Calculated properties

- bare, unpassivated (100) MgO, surface Mg atom (bonded to 5 O, and to O of the adsorbate; 0.1 Å above the adsorbate-free surface's top heavy atom; one of 4 alike) beside intact adsorbed Ti(OiPr)4, adsorption density 0.57 nm⁻²: PBEsol ΔSCF on r2SCAN+rVV10 geometries (remark: its lab check passed, but had no case like this; its calibration, in a metal, may not carry over) core-level Mg 2p3/2 binding energy (from the vacuum level of the adsorbate-free surface, calibrated to one measured line) 53.60 eV
- anatase titanium dioxide in #141, nitrogen on the oxygen site, μ_tot(q = +5) = 0 μB, μ_tot(q = +4) = 1 μB: hybrid DFT (HSE06) (remark: it has rearranged away from the named sites; one charge is never the lowest (negative U); from an extrapolated curve; such barriers missed their lab check, and real ones can be far lower) classical capture barrier from the configuration-coordinate curves (electron capture at charge +5) 0.00 eV, Marcus capture barrier (electron capture at charge +5) 0.00 eV
- gas-phase abstraction Rh(EtCp)(CO)2 + F → Rh(cyclo[C(CH2CH2)CHCHCHCH])(CO)2 + HF: PW6B95-D3(BJ)//ωB97X-D3(BJ) (remark: the same calculation in ωB97M-V missed its lab check on transition metals' reaction enthalpies) reaction enthalpy at 298 K -137.8 kJ/mol
- interstitial H near the interface of amorphous Y2O3 on amorphous SiO2, 3.9 Å into the amorphous SiO2 from interface 1, bonded to 1 O at charge +1, bonded to 1 Si at charge -1: hybrid DFT (HSE06) (remark: one site in one model; its depth differs with its charge) net spin moment (charge state -1) 0.00 μB, length of the H atom's shortest bond, to Si (charge state -1) 1.471 Å, intrinsic atomic orbital (IAO) charge of the H atom (charge state -1) -0.20 e
- bare alpha-Al2O3 (0001), surface Al atom (bonded to 5 O; 1.5 Å below the adsorbate-free surface's top heavy atom; one of 2 alike) beside reacted WCl6 (split into Cl5OW (with O from the slab, on Al) and Cl (on Al)), adsorption density 0.73 nm⁻²: HSE06 ΔSCF on r2SCAN+rVV10 geometries (remark: its lab check passed, but had no case like this; other products may be lower) core-level Al 2p3/2 binding-energy shift (relative to the substrate's own line) 0.02 eV
- non-crystalline Ga-Zn oxide of metal composition Ga:Zn = 1:1, O atom (bonded to 2 Ga and 1 Zn; 2.88 Å from the defect) at an O vacancy holding one H (charge +1; as H on metal; the missing O was bonded to 1 Ga and 3 Zn; nearest metals Ga at 1.9 Å, Zn at 2.1 Å, Zn at 2.7 Å, Ga at 2.8 Å and Zn at 3.1 Å): DFT (r2SCAN) (remark: not checked against measurements; a learned potential made the glass; without the cell's charged background, about 0.2 eV higher per unit of positive charge; with the core hole its sign may differ) initial-state O 1s binding-energy shift (relative to its element's mean in the defect-free film) 0.11 eV, initial-state O 1s binding-energy shift (relative to the same atom without the defect) 0.29 eV
- monoclinic hafnium oxide, complex formed by niobium on the hafnium site and zirconium on the hafnium site, charge -1, spin 1, about C1 symmetry, nucleus: Hf with 7 O at 2.06 to 2.25 Å, 3.39 Å from the atom with the most spin: r2SCAN on HSE06 geometries (remark: hardly checked against measurements for such a metal; the isotropic part lacks core polarization) isotropic ¹⁷⁷Hf hyperfine coupling a 6.03 MHz, axial ¹⁷⁷Hf hyperfine coupling b (A∥ = a + 2b) -0.17 MHz
- H interstitial near the interfaces of a HfO2/SiO2/Si(110) gate stack, 1.8 Å into the amorphous SiO2 from interface 1, the upper (110) face of Si against SiO2, bonded to 1 O at charge +1, bonded to 1 Hf + 1 Si at charge -1: hybrid DFT (HSE06) (remark: one site in one model; the H stays a proton, with its electrons on the stack's own atoms; this method missed its lab check) isotropic Si-29 hyperfine coupling of the atom with the most spin (charge state 0) -230.0 MHz
- CuAu-I ordered InGaAs2 in P-4m2, Si on In's site next to a vacancy of In, In and Ga in alternate (001) planes (the real alloy is mostly random), charge -1, Cs symmetry, local vibrational mode: the 3rd highest of 3: DFT (r2SCAN) (remark: a nearby empty level may soften the modes too much) harmonic wavenumber 335 cm-1, harmonic wavenumber (64-site cell, one k-point) 347 cm-1, harmonic wavenumber (³⁰Si in place of ²⁸Si at the defect's Si) 326 cm-1
- interstitial hydrogen in amorphous indium gallium magnesium oxide (In:Ga:Mg = 1:1:1), independent structural model 6 with 154 atoms: DD-PBE0 + transition-state theory with r2SCAN prefactors (remark: a learned potential made the glass; the activation energy is too high, to judge by measurements on In-Ga-Zn oxides) activation energy of the defect's diffusivity (charge +1, 100 to 400 °C) 1.23 eV, log10 of the diffusivity's Arrhenius prefactor in cm²/s (charge +1, 100 to 400 °C) -1.1
- Cu interface diffusion at the Ru(0001) ∥ TiN(111) CSL interface (N termination), surface cell ratio 16:13, misorientation 13.9°, ε1 = 0.3% and ε2 = 0.3% in TiN: DFT (PBEsol) (remark: the same calculation in r2SCAN missed its lab check; an idealized interface; not relaxed in its magnetic state) activation energy including any defect formation (along [2-1-10]) 3.47 eV, activation energy including any defect formation (along [01-10]) 3.47 eV, activation energy in the easiest direction minus the bulk's -1.55 eV, activation energy in the easiest direction minus the bulk's, plus the segregation energy -2.28 eV
- cubic rhodium in #225, random substitution of rhodium by titanium, 5.8 defects per 100 lattice sites, static lattice, directionally averaged: PBEsol + Kubo-Greenwood residual resistivity 16.0 μΩ cm, residual resistivity per defect concentration 2.8 μΩ cm per % of sites
- otherwise adsorbate-free GaN(10-10) surface, reaction SiH3* → SiH2* + H* (decomposition of an adsorbed fragment; the group's H moves to a surface Ga atom that is three or more bonds from its site, and its Si atom bonds to a surface N atom that is two bonds from its site) at two bonded surface atoms (Ga-H and N-SiH3), surface cell area 1.32 nm²: r2SCAN+rVV10 (remark: this method missed its lab check on barriers) activation barrier 1.35 eV, reverse barrier 0.70 eV
- As2Se3 in non-crystalline form, one H2 molecule: r2SCAN on r2SCAN+rVV10 geometries (remark: not checked against measurements; a learned potential made the glass) solution energy at the lowest site (from the free gas, negative if bound, median over 5 cells) 0.02 eV
- AlN (000-1) surface, H-covered, reaction InCH3(g) + H* → InH(CH3)* (insertion in a surface bond) at a surface N atom, H on 75% of the outermost-layer atoms, 1.00 nm² cell: r2SCAN+rVV10 (remark: its k-points omit Γ, so the gap may be too wide) highest occupied level of the slab (before the step, relative to vacuum) -4.28 eV, lowest unoccupied level of the slab (before the step, relative to vacuum) -0.69 eV
- aqueous cleavage of the Si-Si bond of SiH(NH2)2-SiH3 (a cluster model of silicon-rich nitride) by F⁻, explicit solvation by 3 further H2O, 1 mol dm⁻³ etchant, by an associative mechanism: PBE0-D3(BJ)/SMD//B3LYP-D4 (remark: this method missed its lab check) Gibbs energy of the product complex relative to the separated reactants (25 °C) -58.7 kJ/mol
- an extra Ni atom in amorphous Ta2O5, charge 0, mean over cells: r2SCAN+rVV10 on r2SCAN geometries (remark: not checked against measurements; a learned potential made the glass) barrier to migrate 10 Å from its lowest site 1.13 eV
- amorphous In-Ga-Zn oxide (In:Ga:Zn = 1:3:6), Ga atom (bonded to 4 O; 3.75 Å from the defect) at an O vacancy holding one H (charge +1; as H on metal; the missing O was bonded to 4 Zn; nearest metals Zn at 2.0 Å, Zn at 2.0 Å, Zn at 2.9 Å, Zn at 2.9 Å and Zn at 3.3 Å): DFT (r2SCAN) (remark: not checked against measurements; a learned potential made the glass; without the cell's charged background, about 0.2 eV higher per unit of positive charge; with the core hole its sign may differ) initial-state Ga 1s binding-energy shift (relative to its element's mean in the defect-free film) 0.29 eV, initial-state Ga 1s binding-energy shift (relative to the same atom without the defect) 0.02 eV
- hydroxylated monoclinic ZrO2(001) surface (7.5 bridging OH/nm²), surface Zr atom (bonded to 6 O, and to N of the adsorbate; 1.0 Å below the adsorbate-free surface's top heavy atom) beside the adsorbed product of the step O-H* + Ta(NtBu)(NEt2)3 → O-Ta(NtBu)(NEt2)2* + HNEt2, adsorption density 0.93 nm⁻²: HSE06 ΔSCF on r2SCAN+rVV10 geometries (remark: its lab check passed, but had no case like this; the product may have lower forms; less sure for a transition metal in a compound) core-level Zr 3d5/2 binding-energy shift (relative to the substrate's own line) -0.12 eV
- substitutional Mg on the Ni site of the Σ9(221)[1-10] symmetric tilt grain boundary in CsCl-type NiAl, 4.06 at/nm² of solute: DFT (r2SCAN) (remark: a lower structure may exist) shortest Mg-Ni distance 2.42 Å, shortest Mg-Al distance 2.63 Å, expansion normal to the boundary, relative to the clean one 0.36 Å
- gas-phase ligand-exchange reaction Ti(CH3)2I2 + Al(CH3)3 → Ti(CH3)3I + Al(CH3)2I: PW6B95-D3(BJ)//ωB97X-D3(BJ) (remark: not checked against measurements) reaction enthalpy at 298 K 20.9 kJ/mol
- zincblende indium phosphide, complex formed by magnesium on the indium site and antisite phosphorus on the indium sublattice, charge -1, atom: P with 3 In at 2.52 to 2.53 Å, 2.3 Å from the defect: DFT (r2SCAN) Bader charge of P (ground state) -0.75 e, change in the Bader charge of P (from the perfect crystal) 0.07 e
- gaseous MoOBr, name: bromooxomolybdenum: G0W0@ωB97X-D3(BJ)//ωB97X-D3(BJ) (remark: not checked against measurements) binding energy of occupied level 1 (counted from the highest, with levels of like energy grouped) 8.5 eV, binding energy of occupied level 2 (counted from the highest, with levels of like energy grouped) 9.9 eV, binding energy of occupied level 3 (counted from the highest, with levels of like energy grouped) 11.0 eV, binding energy of occupied level 4 (counted from the highest, with levels of like energy grouped) 11.1 eV, binding energy of occupied level 5 (counted from the highest, with levels of like energy grouped) 11.2 eV, binding energy of occupied level 6 (counted from the highest, with levels of like energy grouped) 11.5 eV
- a C dangling bond (backed by three Si) with added Cl near the interface of Al2O3 on 4H-SiC(0001), 1.0 Å into the 4H-SiC from interface 2, the C face, (000-1), of 4H-SiC against Al2O3: DFT (r2SCAN) (remark: one site in one model; the site was built around H, so may be tight; a lower structure may be missing; includes a wider rearrangement of the stack; involves a charge that breaks a bond of the interface's own; not checked against measurements) passivation reaction energy (negative if exothermic) exchanging atoms with Cl2 molecules (Fermi level at mid-gap of 4H-SiC) -2.44 eV, passivation reaction energy (negative if exothermic) from HCl, releasing 1/2 H2 (Fermi level at mid-gap of 4H-SiC) -1.47 eV